Computed values

r2SCAN with independent particles and HSE06's gap, at 589 nm predicts that Ga2Ba3N4 (Pnna) (gap: HSE06, wavelength: 589, thickness: 500) has a refractive index at 589 nm, if that lies below the direct gap of 2.60 and a birefringence at 589 nm, if that lies below the direct gap of 0.080.